DFT results

Formula & Space group & Case & Method & Result & observed \\
\hline
tetragonal Co$_2$GaZn & I4/mmm & - & DFT (r2SCAN) & density 8.94 g/cm³; cohesive energy 3.51 eV/atom; states at Fermi level 0.542 per eV per atom & - \\
orthorhombic BiMoO$_4$ & Cmc2$_1$ & - & r²SCAN+rVV10 & density 7.88 g/cm³; energy above competing phases 72 meV/atom; cohesive energy 5.14 eV/atom; states at Fermi level 0.26 per eV per atom & - \\
tetragonal MgMnTa$_2$ & P4/mmm & - & DFT (r2SCAN) & density 10.40 g/cm³; energy above competing phases 274 meV/atom; cohesive energy 5.01 eV/atom; states at Fermi level 0.60 per eV per atom & - \\
monoclinic AlHfMg & C2/m & treated as non-magnetic & DFT (r2SCAN) & density 6.40 g/cm³; cohesive energy 4.17 eV/atom; states at Fermi level 0.46 per eV per atom & - \\
LaCu2InO5 & Pc & - & DFT (r2SCAN) & density 6.33 g/cm³; energy above competing phases 83 meV/atom; cohesive energy 4.96 eV/atom & - \\
TcCCl7 & P21/c & - & r²SCAN+rVV10 & density 2.77 g/cm³; energy above competing phases 8 meV/atom; cohesive energy 3.32 eV/atom & - \\
trigonal AlBaO$_4$Rh & P3 & - & DFT (r2SCAN) & density 4.93 g/cm³; energy above competing phases 125 meV/atom; cohesive energy 5.53 eV/atom; states at Fermi level 0.26 per eV per atom & - \\
Fe7Al8 & C2221 & - & DFT-PBEsol & density 5.25 g/cm³; energy above competing phases 85 meV/atom; states at Fermi level 0.79 per eV per atom & - \\
orthorhombic Co$_4$MnO$_5$ & Imm2 & - & r²SCAN+U & density 5.08 g/cm³; energy above competing phases 12 meV/atom & - \\
Fe2CH4S3 & Cmcm & - & r²SCAN+rVV10 & density 2.44 g/cm³; energy above competing phases 93 meV/atom; cohesive energy 3.93 eV/atom & - \\
LiAlW2N4 & Pnnm & - & DFT (r2SCAN) & density 10.49 g/cm³; energy above competing phases -59 meV/atom; cohesive energy 6.07 eV/atom & - \\
monoclinic Mn$_3$Ni$_2$O$_8$ & C2/m & - & DFT (r2SCAN) & density 5.35 g/cm³; energy above competing phases 51 meV/atom; cohesive energy 4.96 eV/atom & - \\
orthorhombic GeMn$_7$ & Imm2 & - & DFT (r2SCAN) & density 6.77 g/cm³; energy above competing phases 59 meV/atom; cohesive energy 3.33 eV/atom; states at Fermi level 0.69 per eV per atom & - \\
AgPtSe2 & P-3 & - & r²SCAN+rVV10 & density 9.52 g/cm³; energy above competing phases 44 meV/atom; cohesive energy 3.96 eV/atom; states at Fermi level 0.28 per eV per atom & - \\
Ag2BiGeO5 & P21/c & - & r²SCAN+rVV10 & density 7.42 g/cm³; energy above competing phases 100 meV/atom; cohesive energy 4.02 eV/atom; states at Fermi level 0.08 per eV per atom & - \\
orthorhombic Fe$_2$S$_7$Zr & Pmn2$_1$ & - & r²SCAN+rVV10 & density 4.28 g/cm³; energy above competing phases 69 meV/atom; cohesive energy 4.58 eV/atom & - \\
ZrTi2O6 & Pbcn & - & r²SCAN+U & density 4.94 g/cm³ & density = 4.77 g/cm³ (srilankite) \\
B2 BePd & - & - & DFT-PBEsol & density 8.75 g/cm³; energy above competing phases -53 meV/atom; states at Fermi level 0.48 per eV per atom & density = 8.54 g/cm³ (X-ray density) \\
In9B & P-31m & - & DFT (r2SCAN) & density 7.03 g/cm³; energy above competing phases 206 meV/atom; cohesive energy 2.57 eV/atom; states at Fermi level 0.40 per eV per atom & - \\
Pd2SnRuTe6 & Pm & no spin & r²SCAN+rVV10 & density 8.10 g/cm³; cohesive energy 3.76 eV/atom; states at Fermi level 0.323 per eV per atom & - \\
tetragonal GaNbO$_6$W & P4/nmm & - & DFT (r2SCAN) & density 5.96 g/cm³; energy above competing phases 210 meV/atom; cohesive energy 6.01 eV/atom & - \\
MnGeO4 & I41md & - & DFT (r2SCAN) & density 5.73 g/cm³; energy above competing phases 7 meV/atom; cohesive energy 4.98 eV/atom & - \\
zinc-blende CPt & - & - & r²SCAN+rVV10 & density 13.39 g/cm³; energy above competing phases 907 meV/atom; cohesive energy 6.01 eV/atom; states at Fermi level 0.40 per eV per atom & - \\
ScSnSbS5 & Pnma & - & r²SCAN+rVV10 & density 3.85 g/cm³; energy above competing phases 38 meV/atom; cohesive energy 4.18 eV/atom & - \\